{"formula": "CaBi2F8", "sg": "C2/m", "xc": "r2SCAN", "nearest-neighbour bond length d(Bi–F) [angstrom]": 2.29, "nearest-neighbour bond length d(Ca–F) [angstrom]": 2.36}
{"formula": "Zr3Co2Ru", "sg": "Cmmm", "xc": "r2SCAN", "cobalt site moment [μB]": 1.52, "ruthenium site moment [μB]": 0.15}